DFT results

HSE06 with independent particles predicts that CuV2O6 in P-1, No. 2 has a V_d (HSE06 bands) of 19.4, a HSE06 high-frequency dielectric constant in the independent-particle approximation of 4.24 and a HSE06 absorption coefficient at 193 nm of 65.61 per μm.

DFT-r2SCAN gives Sc3Cu(100) surface in Pnma, No. 62 a surface energy of 1.39 J m-2.

DFT-r2SCAN predicts that FeSi-type RuSi in P213 has a mass density of 8.24 g/cm³, a formation energy with respect to competing phases of -77 meV per atom and an E_coh of 6.14 eV atom⁻¹. Measurements on it find a density of 8.25 g/cm³ (FeSi type).

DFT-r2SCAN gives LiBaSb in P63/mmc a κ_lat along the a axis at 300 K from the phonon Boltzmann equation in r2SCAN of 3.70 W/(m K), a κ_L along b at 300 K (r2SCAN, phonon BTE) of 3.70 W/(m K), a κ_L along c at 300 K (r2SCAN-BTE) of 3.16 W/(m K), a MFP below which phonons contribute 50% of κ_lat at 300 K (r²SCAN, BTE) of 25.2 nm, a Tr(κ_L)/3 of the isotopically pure material at 300 K (BTE, r2SCAN functional) of 3.61 W/(m K) and a τ_4ph⁻¹/τ_tot⁻¹ for heat-carrying modes (r2SCAN-BTE, T = 300 K) of 26.4 %.

DFT-r2SCAN predicts that Nb4CoSi(201) surface in P4/mcc, No. 124 (ISPIN = 1) has a work function of 3.97 eV.

DFT-HSE06 gives Na2PbO3 in C2/c a calculated band-gap energy of 1.90 eV.

Boltzmann equation in the hybrid HSE06+D3 predicts that Ca2In2S5 in P-3m1, No. 164 (temperature: 300) has an average lattice thermal conductivity at 300 K from the Boltzmann transport equation (HSE06) of 8.16 W/(m K), a LTC in the most thermally resistive direction at 300 K from the phonon Boltzmann equation at the HSE06 level of 2.18 W/(m K), a max-to-min anisotropy ratio of the phonon thermal conductivity at 300 K from HSE06 BTE calculations of 5.11, a mean relative phonon linewidth at 300 K (BTE, HSE06) of 1.17 % and a relative weight of the Wigner coherence term in κ_lat at 300 K (BTE with the HSE06 hybrid functional) of 1.88 %.

DFT-r2SCAN gives RbGeB3O7 in Pna21, No. 33 a mass density of 3.23 g/cm³, a formation energy with respect to competing phases of -2 meV per atom and an E_coh of 5.99 eV atom⁻¹.

DFT-r2SCAN gives Ac3S4 in Cmmm, No. 65 a ΔH_f of -2.34 eV atom⁻¹.

r2SCAN+rVV10 gives CaPdIn2 in Cmcm an atomic volume of 22.4 Å³/atom.

DFT-r2SCAN gives LaCo2Ge2(001) surface in I4/mmm, No. 139 a work function of 2.03 eV.

DFT-r2SCAN predicts that YRuCu in Pnma has a current spin polarization (I_maj − I_min)/(I_maj + I_min) of 0.00 %, an ω_p,min over all directions of 1.27 eV, a maximum plasma frequency over all directions of 2.00 eV, a ρλ product of 45.6 10⁻¹⁶ Ω m², a ρλ along the best axis of 34.9 10⁻¹⁶ Ω m² and a resistivity–mean free path product along the least favorable axis of 63.0 10⁻¹⁶ Ω m².

DFT-r2SCAN predicts that the (131) surface of TiNb2C2 in C2/c has a work function of 3.93 eV.

r2SCAN+rVV10 gives Bi in Im-3m a ΔH_f of 0.19 eV atom⁻¹.

anisotropic Eliashberg theory in r2SCAN predicts that antiperovskite La3InO in Pm-3m, No. 221 has a Tc within anisotropic Migdal-Eliashberg theory at the r2SCAN level of 0.0 K. Experimentally, it has a superconducting temperature of 10 K (perovskite).

DFT-r2SCAN predicts that Sc4GeS2 in I4/mmm has a bulk modulus of 82 GPa.